DFT results

1. interstitial O in amorphous In-Zn oxide (In:Zn = 1:1), at a site where it rests at charge 0 as a peroxide ion, with O bonded to Zn at 1.96 Å, In at 2.13 Å, and O bonded to Zn at 1.92 Å, In at 2.35 Å: DD-PBE0 (remark: a learned potential made the glass; not checked against measurements, and a related check on crystals missed; one site in one model) transition level ε(0/2−) measured down from the CBM 1.00 eV, transition level ε(0/2−) measured from the VBM 1.56 eV
2. the gas-phase dissociation dmae → CH2NMe2 + HCHO, parent molecule: 2-dimethylaminoethoxyl radical: PBE0-D3(BJ)//ωB97X-D3(BJ) (remark: not checked against measurements) energy required to break the bond at T = 0 K 0.39 eV